DFT results

| Formula | Space group | Case | Method | Calculated smallest direct gap [eV] |
|---|---|---|---|---|
| Zn4AsPN6 | Cm | +1% biaxial strain in the (010) plane | TPSS | 2.303 |